Compound & Space group & System & Method & Ionisation energy [eV] \\
\hline
CsMnF4 & P4/n & (001) surface, ending in half a plane of Cs over Cs, from the bulk band edges & HSE06 & 5.85 \\
Ag2GaAlTe4 & I-4 & (001) surface, ending in half a plane of AgGa over 2 Te, from the bulk band edges & r2SCAN+rVV10 & 5.18 \\
Pb4Zr3TiO12 & I4mm & (100) surface, ending in Zr3TiO8 over Pb4O4, from the bulk band edges & r²SCAN & 5.61 \\
cristobalite-type BAsO4 & I-4 & (100) surface, ending in O over O, from the bulk band edges & r²SCAN & 10.35 \\
Ca2Ga2O5 (calcium gallium oxide) & Ima2 & (010) facet, terminated by half a plane of O, with O beneath, from the bulk band edges & r²SCAN & 6.52 \\
double perovskite La2LiSbO6 & - & (011) facet, terminated by half a plane of Li, with O beneath, from the bulk band edges & HSE06 & 6.14 \\
CrTiMoO6 (chromium titanium molybdenum oxide) & P42nm & (210) facet, terminated by 3 O, with 3 O, CrTiMo and 3 O beneath, from the bulk band edges & r2SCAN+U & 6.64 \\
antifluorite Na2Te & - & (110) facet, terminated by half a plane of Na2Te, with Na2Te beneath, from the bulk band edges & r2SCAN+rVV10 & 4.87 \\
MgCd2O3 (magnesium cadmium oxide) & Cmc21 & (110) facet, O-terminated, with Cd beneath, from the bulk band edges & HSE06 & 6.81 \\
cryolite-type AlNa3H6 & - & (001) facet, H-terminated, with 2 Na beneath, from the bulk band edges & r²SCAN & 4.67 \\
Ti3Sn5S12 (titanium tin sulfide) & Pm & (001) facet, S-terminated, with Sn beneath, from the bulk band edges & HSE06 & 5.57 \\
MgScAlO4 & R3m & (11-20) surface, ending in MgScAlO4 over MgScAlO4, from the bulk band edges & HSE06 & 6.67 \\